{"compound": "CdSnGePAs", "space_group": "P1", "method": "PET-OMAD-S (machine-learned potential)", "volume [Å³/atom]": 23.5}
{"compound": "NaCaLaBr6", "space_group": "P3", "system": "(11-20) biaxial strain, ε = -2.25%", "method": "r2SCAN", "remark": "without LO-TO splitting", "highest zone-center phonon frequency [cm-1]": 158}
{"compound": "Pd5Ag3", "space_group": "Cmmm", "system": "uniaxial strain ε = +0.8% along [010]", "method": "PBEsol", "density of states within about 0.2 eV of the Fermi level [states/eV per atom]": 0.826, "energy relative to the unstrained cell [meV/atom]": 0.238, "uniaxial stress, positive in tension [GPa]": 0.737}
{"compound": "NaTaOCl4", "space_group": "C2", "system": "(100) biaxial strain, ε = -1.6%", "method": "rVV10", "energy relative to the unstrained cell [meV/atom]": 5.322, "mean in-plane stress, positive in tension [GPa]": -2.587}
{"compound": "TiNbAlC", "space_group": "P-3m1", "method": "optB88-vdW", "volume [Å³/atom]": 14.5}
{"compound": "Be2Zn3SSe4", "space_group": "R3m", "method": "SevenNet-0 (machine-learned potential)", "remark": "without LO-TO splitting", "highest zone-center phonon frequency [cm-1]": 516}
{"compound": "zinc-blende InP", "space_group": "F-43m", "system": "+2% biaxial strain in the (110) plane, other dimensions held", "method": "LDA", "energy relative to the unstrained cell [meV/atom]": 10.02, "mean in-plane stress, positive in tension [GPa]": 3.081}
{"compound": "Ni3In2Ge", "space_group": "P6/mmm", "method": "optB86b-vdW", "density of states within about 0.2 eV of the Fermi level [states/eV per atom]": 0.560}
{"compound": "AgCu2SbS4", "space_group": "I-42m", "method": "PBEsol", "lattice constant a [Å]": 5.498, "lattice constant c [Å]": 10.72, "density [g/cm³]": 4.971, "mean distance to the nearest neighbour [Å]": 2.317}
{"compound": "ordered Hg0.25Mg0.75S", "space_group": "P-4m2", "method": "PBEsol", "elastic Debye temperature [K]": 258.1}
{"compound": "Sn2HfS2Se4", "space_group": "P3m1", "method": "HSE06+D3(BJ)", "mean electron effective mass [m_e]": 0.43}
{"compound": "CaMnRhP2", "space_group": "I-4m2", "method": "mBEEF", "formation energy [eV/atom]": -0.80}
{"compound": "Cs2OsO2Br4", "space_group": "C2/m", "method": "r2SCAN", "volume [Å³/atom]": 33.1}
{"compound": "HfPd6Zn", "space_group": "P4/mmm", "method": "mBEEF", "density of states within about 0.2 eV of the Fermi level [states/eV per atom]": 0.755}
{"compound": "Mg3Zn3SnO8", "space_group": "C2/m", "method": "HSE06", "remark": "doubtful", "hole mass (harmonic mean over directions) [m_e]": 0.833}
{"compound": "AlB2", "space_group": "P6/mmm", "system": "+0.5% uniaxial strain along [0001]", "method": "r2SCAN", "lattice constant a [Å]": 2.995, "lattice constant c [Å]": 3.278, "density [g/cm³]": 3.171, "mean distance to the nearest neighbour [Å]": 1.947, "shortest distance from B to its first shell of neighbours [Å]": 1.729, "longest distance from B to its first shell of neighbours [Å]": 1.729, "experimental value": "unstrained AlB2 (AlB2 type, hP3, P6/mmm): a = 3.006, c = 3.252 Å; unstrained AlB2 (hexagonal, P6/mmm): density 3.17 g/cm³ (X-ray)"}